Q: What does HSE06 give for trigonal Ca₃Sc₃Si₂TaO₁₄ [P321, no. 150]?
A: The average volume per atom is 13.1 A^3/atom.

Task: estimate the PBEsol result for monoclinic Cu₂Ag₂Co₃ [C2/m, no. 12].
Answer: average volume per atom 12.6 A^3/atom

Q: What does PBEsol give for trigonal Mo₆NbTaTi [P312, no. 149] ((0001) plane strained biaxially by -0.75%)?
A: The average volume per atom is 15.7 A^3/atom.

Task: estimate the PET-OMat-S (machine-learned potential) result for MnSi2 [P4/mmm].
Answer: average volume per atom 13.3 A^3/atom

Task: estimate the r²SCAN+rVV10 result for V4Pd [Fmmm] (at 12 GPa).
Answer: average volume per atom 12.8 A^3/atom

Q: What does r2SCAN give for hexagonal ScYCS [P6₃mc, no. 186]?
A: The average volume per atom is 17.3 A^3/atom.

Task: estimate the PET-OMat-S (machine-learned potential) result for tetragonal TiGa₂InP₄ [P-42m, no. 111].
Answer: average volume per atom 22.7 A^3/atom

Q: What does MACE-MPA-0 (machine-learned potential) give for hexagonal GaAuHf [P-62m, no. 189]?
A: The average volume per atom is 18.2 A^3/atom.

Task: estimate the PET-OMat-S (machine-learned potential) result for cubic Nb₂Ta [Fd-3m, no. 227].
Answer: average volume per atom 18.9 A^3/atom

Q: What does HSEsol give for rhombohedral Au₃Mo [R-3m, no. 166]?
A: The average volume per atom is 16.4 A^3/atom.

Q: What does HSE06 give for tetragonal GaRh₆Mo [P4/mmm, no. 123]?
A: The average volume per atom is 13.7 A^3/atom.

Q: What does r2SCAN give for monoclinic W₇Nb₃ [C2/m, no. 12]?
A: The average volume per atom is 16.5 A^3/atom.

Task: estimate the MACE-MPA-0 (machine-learned potential) result for tetragonal Cd₂Pb₂S₃Te [P4mm, no. 99].
Answer: average volume per atom 27.7 A^3/atom

Task: estimate the r2SCAN result for orthorhombic MgSrSi [Pnma, no. 62] (-1% uniaxial deformation along [100]).
Answer: average volume per atom 25.2 A^3/atom

Q: What does r2SCAN give for Cs2LiRhF6 [Fm-3m]?
A: The average volume per atom is 15.6 A^3/atom.

Q: What does r²SCAN+D4 give for C4H9NSe3 [P212121]?
A: The average volume per atom is 13.6 A^3/atom.

Task: estimate the SOGGA11 result for tetragonal Ru₄Ta [I4/m, no. 87].
Answer: average volume per atom 14.6 A^3/atom

Q: What does r2SCAN give for rhombohedral HfMg₂GeO₆ [R3, no. 146] (+3.6% uniaxial deformation along [0001])?
A: The average volume per atom is 10.7 A^3/atom.

Q: What does PBEsol give for hexagonal Hf₂S [P6₃/mmc, no. 194] (-2.4% uniaxial deformation along [1-100])?
A: The average volume per atom is 18.7 A^3/atom.

Q: What does PET-MAD-S 1.6+D3(BJ) (machine-learned potential) give for rhombohedral LaFCl₂ [R3m, no. 160]?
A: The average volume per atom is 23.2 A^3/atom.

Q: What does PET-OMat-S (machine-learned potential) give for orthorhombic Al₂YLaO₆ [Imm2, no. 44] (-0.8% uniaxial deformation along [100])?
A: The average volume per atom is 10.8 A^3/atom.

Q: What does PET-OMat-S (machine-learned potential) give for tetragonal Pd₅Ti₃ [P4/mmm, no. 123] (under an applied pressure of 5 GPa)?
A: The average volume per atom is 15.2 A^3/atom.

Task: estimate the r2SCAN result for orthorhombic Ir₆Hf₃TiY₂ [Immm, no. 71].
Answer: average volume per atom 17.7 A^3/atom

Q: What does SevenNet-l3i5 (machine-learned potential) give for trigonal Pb₃P₂Se₆ [P-3, no. 147] (-1% uniaxial deformation along [1-100])?
A: The average volume per atom is 29.6 A^3/atom.

Task: estimate the r2SCAN result for monoclinic SnGe₅Se₆ [P2/m, no. 10].
Answer: average volume per atom 23.0 A^3/atom

Q: What does HSE06 give for CuBSSe [Cc]?
A: The average volume per atom is 15.5 A^3/atom.

Task: estimate the r2SCAN result for orthorhombic FeRb₂Se₂ [Ibam, no. 72].
Answer: average volume per atom 31.9 A^3/atom

Q: What does r2SCAN give for orthorhombic AlCu₂Co₂Ir [Imm2, no. 44]?
A: The average volume per atom is 12.5 A^3/atom.

Task: estimate the r2SCAN result for rhombohedral ordered Mg₀.₂₅Hg₀.₇₅S [R3m, no. 160] ((11-20) plane strained biaxially by +1.5%).
Answer: average volume per atom 25.6 A^3/atom

Task: estimate the optPBE-vdW result for tetragonal Ga₆NiSr [P4/mmm, no. 123].
Answer: average volume per atom 19.3 A^3/atom

Q: What does PBEsol give for rhombohedral PtMoW₂ [R-3m, no. 166]?
A: The average volume per atom is 15.5 A^3/atom.

Q: What does SevenNet-0 (machine-learned potential) give for NiAs-type ScTe?
A: The average volume per atom is 25.6 A^3/atom.